Computed values

According to HISS, As_Al near the interface of Al2O3-capped, cation-terminated In0.5Ga0.5As(001) (3.2 Å into the amorphous Al2O3 from interface 1, the upper cation-terminated (001) face of In0.5Ga0.5As against Al2O3, at a site bonded to 4 O, Fermi level at the VBM of In0.5Ga0.5As, against grey As and fcc Al) (remark: one site in one model; not converged with the cell's size; a hybrid's energy for a metal is a doubtful reference; not checked against measurements) has a formation energy (charge 0) of 6.09 eV.

According to RPBE//r2SCAN+rVV10, the reaction SiH3* → SiH2* + H* (further dissociation; following SiH3(NiPr2) → SiH3* + NiPr2*; the grafted Si is bonded to one O of the surface) on bare Al2O3(0001) (α phase) (surface supercell of 1.37 nm²) (remark: not checked against measurements) has an activation barrier of 0.31 eV and a reverse barrier of 0.65 eV.

According to transition-state theory on RPBE with PBEsol's prefactor, an isolated Si adatom on Rh(110) (remark: the same calculation in r2SCAN+rVV10 missed its lab check on barriers) has a rate per path of hopping in the easiest direction (25 °C) of 7.7e+08 s⁻¹, a rate per path of hopping in the easiest direction (100 °C) of 4.1e+09 s⁻¹, a rate per path of hopping in the easiest direction (250 °C) of 2.7e+10 s⁻¹ and a rate per path of hopping in the easiest direction (400 °C) of 7.8e+10 s⁻¹.

According to r2SCAN, Cr on the Si site (Cr(Si)) in orthorhombic RhSi (Pnma) has a Bader charge of Cr of 0.93 e, a magnetic moment of Cr of 2.94 μB, a relaxation volume of 3.4 Å³, a shortest Cr-Rh distance of 2.51 Å and a shortest Cr-Si distance of 2.63 Å.

According to r2SCAN on r2SCAN+rVV10 geometries, an Al atom (bonded to 2 C and Cl, and to Ge of the surface) of intact adsorbed AlMe2Cl on Si0.5Ge0.5(100)-p(2×2) (clean, asymmetric-dimer model) (areal coverage of 0.82 per square nanometer) (remark: one random arrangement of the alloy; at best metastable, as a reacted form is lower) has a Bader charge of Al (ground state) of 2.19 e, a Bader charge of Al (with the core hole, counting its charge) of 1.78 e and an adsorbate's gain of Bader electrons with the core hole (which overstates the charge transfer) of 0.80.

According to HSE06 ΔSCF on r2SCAN+rVV10 geometries, a surface O atom (bonded to H and 2 Ga; donating an H bond to Cl; 0.9 Å above the adsorbate-free surface's top heavy atom) beside reacted HCl (split into Cl (on Ga) and H (on O)) on bare β-Ga2O3 (010) surface (areal coverage of 0.73 per square nanometer) (remark: its lab check passed, but had no case like this; the surface is metastable, as it has a lower form; other products may be lower) has a core-level O 1s binding energy (from the vacuum level of the adsorbate-free surface, calibrated to one measured line) of 538.05 eV and a core-level O 1s binding-energy shift (relative to the substrate's own line) of 1.76 eV.

At the r2SCAN with half a core hole level, an O atom (of a hydroxyl; neighbours Ga at 1.97 Å (which has 4 O), In at 2.14 Å (5 O), Zn at 2.47 Å (4 O); H at 0.981 Å; 0.98 Å from the defect) at interstitial H (charge +1; as a hydroxyl; nearest metals Ga at 2.4 Å, In at 2.7 Å, Zn at 2.9 Å, In at 2.9 Å and Zn at 3.2 Å) in low-density amorphous InGaZnO4 (4.75 g/cm³) (broadened by 1 eV, energy scale aligned to the experimental peak of ZnO) (remark: not checked against measurements; a learned potential made the glass) shows a peak cross-section of the O K-edge absorption (the only peak) of 1.91 Mb.

At the r2SCAN level, an extra Sb atom in organosilicate glass (SiCOH) with one methyl group to three Si (in the 0 charge state, mean over the most stable site of each cell) (remark: the glass is a bond-switching model) shows a Bader charge of Sb of 0.37 e and a net spin moment of 1 μB.

At the r2SCAN+rVV10//rev-vdW-DF2 level, the reaction cyclo[C(CH2CH3)(SiI)CHCHCHCH]* → cyclo[C(CH2CH3)(Si)CHCHCHCH]* + I* on Ni/Si-terminated NiSi(010) (axes b < a < c) (remark: the same calculation in rev-vdW-DF2 missed its lab check; the saddle has no imaginary mode on a rigid slab) shows an activation barrier from the adsorbed reactant of 0.00 eV.

According to transition-state theory with Eckart tunneling on CCSD(T)//ωB97X-D3(BJ), the gas-phase formation of WCl3I2 and HCl from WCl4I and HI by protonolysis (remark: the same calculation in ωB97M-V missed its lab check on rates; strong spin-orbit coupling is left out; its basis overbinds saddles with such heavy atoms, so the barrier is probably too low) has a log10 of the rate constant in cm³ molecule⁻¹ s⁻¹ (100 °C, high-pressure limit) of -16.0, a log10 of the rate constant in cm³ molecule⁻¹ s⁻¹ (200 °C, high-pressure limit) of -15.5, a log10 of the rate constant in cm³ molecule⁻¹ s⁻¹ (300 °C, high-pressure limit) of -15.2 and a log10 of the rate constant in cm³ molecule⁻¹ s⁻¹ (400 °C, high-pressure limit) of -14.9.

At the r2SCAN-D4/SMD//B3LYP-D4 with no outer waters level, the reaction [WO2(C2H3O2)(OH)(H2O)2] + C2H4O2 ⇌ [WO2(C2H4O2)2(OH)2] + H2O in aqueous solution (ligand, in any protonation state: acetate) (remark: not checked against measurements, and ωB97M-V/SMD's mean absolute error on binding constants is 9.3 log units) shows a log10 of the equilibrium constant at 25 °C of -1.0.

According to PBEsol ΔSCF on r2SCAN+rVV10 geometries, a Cl atom (bonded to Nb; Cl-Nb 2.26 Å) of intact adsorbed NbCl5 on hydroxylated α-cristobalite SiO2(101) (single silanols, 4.9 OH/nm²) (areal coverage of 0.61 per square nanometer) (remark: not checked against measurements) has a core-level Cl 2p3/2 binding-energy shift (relative to Cl bonded to Nb in gaseous NbCl5, a mean over 5 such atoms) of -0.61 eV.

At the r2SCAN level, Mo on In's site next to interstitial O in bixbyite In2O3 (Ia-3) (charge +3, on the In site with 6 O at 2.13 to 2.23 Å) (remark: such values missed their lab check, which had only other elements) shows an initial-state In 3d binding-energy shift from the perfect crystal (one atom 3.1 Å from the defect's centre) of 1.21 eV, an initial-state In 3d binding-energy shift from the perfect crystal (one atom 3.2 Å from the defect's centre) of 0.93 eV, an initial-state In 3d binding-energy shift from the perfect crystal (one atom 3.4 Å from the defect's centre) of 1.10 eV, an initial-state In 3d binding-energy shift from the perfect crystal (one atom 3.9 Å from the defect's centre, the lower in value of 2 sorts there) of 1.10 eV and an initial-state In 3d binding-energy shift from the perfect crystal (one atom 3.9 Å from the defect's centre, the higher in value of 2 sorts there) of 1.30 eV.

At the r2SCAN+rVV10 level, SiH3(NMe2) adsorbed on bare anatase TiO2(001) (adsorbed without dissociation, 0.78/nm²) (remark: the real surface's reconstruction is left out; the surface is metastable, as it has a lower form) shows a net Bader charge on the adsorbate of 0.34 e and a vacuum level shift on adsorption of -0.19 eV.

At the TASK on r2SCAN geometries level, F-43m AlP containing 7.6×10²⁰ cm⁻³ of Se_P defects (3.12% of P sites) (periodic neutral impurities, r2SCAN lattice of the undoped host, spin-orbit coupling neglected) (remark: the same calculation in HSE06 missed its lab check) shows an optical effective mass (undoped host with as many electrons in rigid bands) of 0.405 m_e and a unscreened plasma energy (undoped host with as many electrons in rigid bands) of 1.61 eV.

According to PBEsol on r2SCAN+rVV10 geometries, (001)-oriented o-Hf0.5Zr0.5O2 (Pca2_1) between two shorted LaNiO3(001) electrodes terminated by NiO2 planes (8 cation planes thick, ordered alloy, cubic perovskite LaNiO3 strained to fit the film, abrupt single-domain model, polarization counted from cubic fluorite) (remark: not checked against measurements; the electrode is strained by up to 6.2%; an electrode reconstructed; a band edge is near the Fermi level in r2SCAN+rVV10, so carriers may spill into the film) has an out-of-plane electric field in the film (negative if it opposes the polarization) of -0.1 MV/cm.

According to r2SCAN+rVV10, an O atom (in C6O5W; bonded to C, and to Al of the surface; O-C 1.21 Å, O-surface Al 1.94 Å) of reacted W(CO)6 (split into C6O5W (on Al and N) and O (on Al)) on pristine AlN(10-10) (areal coverage of 1.08 per square nanometer) (remark: other products may be lower) has a height above the adsorbate-free surface's top heavy atom of 1.8 Å.

At the r2SCAN with semicore states level, an O atom (bonded to 2 In, 1 Ga and 1 Zn at 1.94 to 2.22 Å) in amorphous In-Ga-Zn oxide (In:Ga:Zn = 4:1:1) (defect-free, quenched sample 7) (remark: such values missed their lab check; a learned potential made the glass; the sign means little, as η is near 1) shows a quadrupole coupling C_Q of ¹⁷O of 2.84 MHz.

According to r2SCAN with semicore states, an O atom (bonded to 2 Ga and 1 Zn at 1.80 to 1.92 Å) in amorphous Ga-Zn oxide (Ga:Zn = 5:1) (defect-free, quenched sample 3) (remark: such values missed their lab check; a learned potential made the glass) has a quadrupole coupling C_Q of ¹⁷O of 5.34 MHz.

According to r2SCAN-D4//PBE0-D3(BJ), the gas-phase reaction CH2CCHNCH2 → CH2NCHCCH + H (remark: not checked against measurements) has a reaction enthalpy at 298 K of 334.4 kJ/mol.

According to dielectric-dependent range-separated hybrid r2SCAN, free-standing 2H-WSe2 monolayer with Te replacing one Se atom and a neighbouring Se atom missing from the same plane (remark: such values missed their lab check) has a transition level above valence band (0/-1) of 1.93 eV, a transition level below conduction band (0/-1) of 0.64 eV and a transition level relative to the vacuum level (0/-1) of -3.83 eV.

According to RPBE on rescaled r2SCAN geometries, cleavage through a sheet of Se on Ir sites in the (111) plane of cubic Ir (Fm-3m) (selenium sheet concentration 3.91/nm², equivalent to 1 in every 4 primitive planar cells, neutral supercell, split at an interlayer distance of 2.22 Å) (remark: not checked against measurements) has a change in the rigid work of separation per Se atom (from the pure crystal's) of -1.58 eV, a peak traction (in rigid separation, estimated at r2SCAN's peak opening) of 28.2 GPa and a relative change in the peak traction (from the pure crystal's, estimated at r2SCAN's peak opening) of -24.3 %.

According to rev-vdW-DF2, one Ir atom filling a single Si vacancy 3.0 Å beneath the Co/Si-terminated (100) facet of CoSi (remark: this method missed its lab check on pure metals) has a segregation energy (from the like site 4.4 Å deep, negative if this site is favored) of -0.09 eV.

At the RPBE on r2SCAN+rVV10 geometries level, a shorted capacitor of tetragonal (P4mm) BaTiO3 (001) between Ru(0001) electrodes (11 cation planes thick, ending in TiO2, hcp Ru strained to fit the film, abrupt single-domain model) (remark: the same calculation in r2SCAN+rVV10 missed its lab check; carriers spilled into the film in r2SCAN+rVV10, so barriers and fields reflect a pinned band edge, not the interface; includes any change in the interface's bonding) shows a change in the electron barrier on polarization switching (pointing away from the electrode minus toward it) of 0.28 eV.